| compound | symmetry | system | method | hole effective mass m_h* harmonically averaged over directions [m0] | E_strain [meV per atom] | avg. in-plane stress (+ = tension) [GPa] |
|---|---|---|---|---|---|---|
| monoclinic Ga2Al3BAs6 | Cm | (010) plane strained biaxially by -1.2% | DFT (PBEsol) | 0.208 | 3.354 | -2.077 |